{"compound": "AlBN2", "space_group": "Cm", "system": "(010) surface, 5.4 Å film", "method": "HSE06@PBE", "CBM depth below vacuum [eV]": 2.58}
{"compound": "cubic ordered InAs0.25P0.75", "space_group": "P-43m", "system": "tin incorporated on the phosphorus sublattice, 1/12 substitution", "method": "RPBE", "theoretical energy gap between occupied and unoccupied states [eV]": 0.000}
{"compound": "tetragonal ZnNaAs (100)", "space_group": "P4/nmm", "system": "t_film = 8.2 Å", "method": "vdW-DF-cx", "remark": "doubtful: it includes the strain energy of another functional's geometry", "surface energy [J/m²]": 0.74}
{"compound": "güggenite (Cu2MgO3)", "system": "(010) facet, t_film = 9.5 Å", "method": "PBE", "E_vac − E_F [eV]": 5.48}
{"compound": "monoclinic Zn3Cd2MgO6", "space_group": "Cm", "system": "neutral cadmium vacancy (site 2 of 2), simulation box of 36 atoms", "method": "PBE+D3", "net spin magnetization integrated over the cell [μ_B]": 1.98, "largest local spin magnetic moment μ_spin [μ_B]": 0.322}
{"compound": "FeTi2S4", "space_group": "C2/m", "system": "(001) surface, 5.0 Å film", "method": "PBE", "remark": "doubtful", "E_vac − E_F [eV]": 5.17}
{"compound": "1T-lithium titanium disulfide", "method": "RPBE", "DOS within ~0.4 eV of E_F [states/eV per atom]": 0.450}
{"compound": "orthorhombic CdPbSe2", "space_group": "Pmn2_1", "method": "r2SCAN", "remark": "doubtful: it includes the strain energy of another functional's geometry", "heat of formation [eV atom⁻¹]": -0.62}